First-principles data

- α-quartz GeO2 (P3121), Al on Ge's site, charge 0, spin 1/2, about C1 symmetry, nucleus: Ge with 4 O at 1.72 to 1.82 Å, 1.82 Å from the atom with the most spin: HSE06 (remark: HSE06, which gave the structure, may spread the hole too far; the isotropic part lacks core polarization) a_iso(⁷³Ge) 14.5 MHz, anisotropic ⁷³Ge hyperfine coupling constant b (A∥ = a + 2b) 0.37 MHz